Formula  Case  Functional  Remark  Result
interstitial H in amorphous In-Ga-Zn oxide (In:Ga:Zn = 1:3:2)  mean over 4 sites with 1 In + 1 Ga + 1 Zn around the hydroxyl's O  HSE06  a learned potential made the glass; not checked against measurements  lowest single-hop oxygen-to-oxygen proton migration barrier, charge +1 0.63 eV
interstitial H in amorphous InGaZnO4 (cooled at 270 K/ps)  mean over sites  DD-PBE0  a learned potential made the glass; not checked against measurements  lowest single-hop oxygen-to-oxygen proton migration barrier, charge +1 0.70 eV
interstitial H in amorphous In-Ga-Zn oxide (In:Ga:Zn = 1:1:2)  mean over 7 sites with 1 Ga + 1 Zn around the site  HSE06  a learned potential made the glass; not checked against measurements; in r2SCAN it would probably ionise first at some sites  lowest Em for one H jump from metal to metal, charge -1 0.72 eV
O vacancy in amorphous In–Ga–Zn–O with a cation ratio In:Ga:Zn of 2:3:1  site mean  HSE06  a learned potential made the glass; not checked against measurements  lowest single-hop vacancy migration barrier, charge +2 0.65 eV